{"compound": "Ca2MgAu2", "space_group": "Immm", "method": "PBEsol", "lowest zone-center optical phonon frequency (negative if imaginary) [1/cm]": 55.91}
{"compound": "Au3Pt4Mn2Fe3", "space_group": "P2/m", "method": "HISS", "near-Fermi-level density of states (DOS, window half-width ≈ 0.4 eV) [states/eV per atom]": 0.201, "spin polarization near the Fermi level [%]": -20.77, "largest atomic spin magnetic moment [μB]": 4.392}